Calculated properties

Within HSE06-D3(BJ)//r2SCAN+rVV10, the etch step (*N)2SnF2 + HCl(g) → (*N)SnClF2 + *NH (HCl breaking the Sn-N back bond; once the site has reacted with 1 HF; Sn in place of the reacting Si atom; the site also has a dative bond to *NH2) on (0001) face of beta-Si₃N₄ carrying 6.0 NH₂ and 6.0 NH groups per square nanometer (simulation box with 1.50 nm² in-plane area) (remark: not checked against measurements; a proton is already shared or passed in the adsorbed state) is found to have an adsorption energy of the pre-reaction complex (negative if exothermic) of -1.19 eV.
The ligand transfer F* + B(CH3)3 → CH3* + BF(CH3)2, which hands CH3 to a top Si atom (originally bonded to 3 O and 1 F) on amorphous SiO2 with 4.1 F per nm² (1.45 nm² cell) was studied in rev-vdW-DF2//r2SCAN+rVV10 (remark: not checked against measurements; one patch of a glass that a learned potential made; the surface is metastable, as it has a lower form), where its adsorption energy of the unreacted molecule (negative = exothermic) equals -0.39 eV, its reaction energy ΔE = E(separated products) − E(separated reactants) equals -0.24 eV, its reaction energy to the adsorbed products, referenced to the separated reactants, excluding desorption equals -0.56 eV and its product desorption energy equals 0.32 eV.